First-principles data

Crystal & Space group & Case & Theory & Remark & Result & experimental value \\
\hline
Ag₂ZnSnS₃Te & P1 & P_S (site 2 of 2), 1 in every 15 substituted & r2SCAN meta-GGA & - & substitution energy 1.50 eV & - \\
Mg₄La₃Sc & P4/mmm & V_La⁰ (next to 6 La and 8 Mg), relative to the pure elements, supercell of 32 atoms & HSE06 hybrid DFT & doubtful: it includes the strain energy of another functional's geometry & E_f 1.85 eV & - \\
Cs2PoAt6 & Fm-3m & - & TASK & - & electron effective mass 0.29 m₀ & - \\
Bi₂O₂Se & I4/mmm & Sb_Bi, 1 in every 18 substituted & HSE06 hybrid DFT & - & theoretical maximum bandgap in the neighbourhood of the Fermi energy 1.325 eV; theoretical energy gap between occupied and unoccupied states 1.325 eV & - \\
Sc₃TiN₄ & Cmmm & Ti_Sc⁰ (site 1 of 2), 32-atom supercell & r2SCAN+rVV10 & - & density of electronic states g(E) within roughly 0.4 eV on either side of the Fermi level 0.213 states/eV per atom & - \\
tetragonal AgInSe₂ & - & Bi_Ag, 1 in every 8 substituted & HSE06 hybrid DFT & - & theoretical maximum bandgap in the neighbourhood of the Fermi energy 1.054 eV; theoretical energy gap between occupied and unoccupied states 0.000 eV & undoped AgInSe2 (chalcopyrite, I-42d): band gap 1.24 eV (300 K) \\
ordered MgSe₀.₂₅Te₀.₇₅(11-20) & R3m & 8.9 Å thick film & HSE06 hybrid DFT & - & theoretical lowest direct band-gap energy E_dir 3.349 eV & - \\
Sr2RuGa6 & P-3 & Ge substituting for Ga, 1 in 18 & GGA-PBEsol & - & density of electronic states g(E) within roughly 0.4 eV on either side of the Fermi level 0.437 states/eV per atom & - \\
AlB2-type ThSi₂(10-11) & - & 10.7 Å thick film & HSE06 hybrid DFT & doubtful & density of electronic states g(E) within roughly 0.2 eV on either side of the Fermi level 0.504 states/eV per atom & - \\
Sc12ZrIn3 & P4/mmm & - & r2SCAN meta-GGA & - & unit-cell parameter a 4.521 Å; length of lattice vector c 18.38 Å & - \\
Sr4Sb2N & I4/mmm & (100) surface, 10.0 Å film & HSE06 hybrid DFT & doubtful: it includes the strain energy of another functional's geometry & surface energy σ 0.63 J/m² & - \\
Pd₄P(110) & I4₁/a & 3.6 Å thick film & v2-sregTM & - & density of electronic states g(E) within roughly 0.2 eV on either side of the Fermi level 0.588 states/eV per atom & - \\